Simulation summary

PBEsol on HSE06 geometries gives the As<sub>N</sub>–F<sub>N</sub> pair in hexagonal gallium nitride (charge +1, spin 1/2, about C1 symmetry, nucleus: Ga with 4 N at 1.93 to 1.95 Å, 5.1 Å from the atom with the most spin) (remark: this charge is never the stable one; the isotropic part lacks core polarization) an A<sub>iso</sub>(⁶⁹Ga) of 56.0 MHz and a ⁶⁹Ga anisotropic hyperfine parameter b (A∥ = a + 2b) of 3.21 MHz.